Calculated properties

PBE predicts that GeSi2N4 (Pm, monoclinic) (-3% uniaxial strain along [001]) has a hole effective mass (harmonic mean over directions) of 1.190 m_0, a strain energy per atom of 8.464 meV per atom and a uniaxial normal stress (compression negative) of -7.460 GPa. PBE predicts that ordered AlP0.5As0.5 (R3m, rhombohedral) has a hole effective mass (harmonic mean over directions) of 0.278 m_0, a Voigt–Reuss–Hill shear modulus of 43.34 GPa, a Young's modulus (Voigt–Reuss–Hill average) of 108.9 GPa, an elastic modulus C11 of 140.4 GPa and an elastic modulus C12 of 46.06 GPa. PBE predicts that CuGaPCl (I212121, orthorhombic) (-0.5% biaxial strain in the (001) plane) has a hole effective mass (harmonic mean over directions) of 0.736 m_0, a strain energy per atom of 0.301 meV per atom and a direction-averaged in-plane stress σip (positive for tension) of -0.316 GPa. LAK gives TlBiSe2 (R-3m, rhombohedral) a hole effective mass (harmonic mean over directions) of 0.293 m_0. optB86b-vdW predicts that TaSbO5 (I4mm) (at 10 GPa) (remark: doubtful) has a hole effective mass (harmonic mean over directions) of 1.476 m_0. PBE predicts that Cs2O (R-3m) (+1.5% shear strain between [0001] and [1-100]) (remark: doubtful) has a hole effective mass (harmonic mean over directions) of 3.644 m_0. LDA gives θ-Al2O3 (C2/m) a hole effective mass (harmonic mean over directions) of 3.972 m_0. LDA gives wurtzite BAs (P63mc) a hole effective mass (harmonic mean over directions) of 0.296 m_0.